Calculated properties

Within HSE06+D3, C12H8AgN5O3 [C2, no. 5] is found to have a calculated direct band gap of 3.350 eV.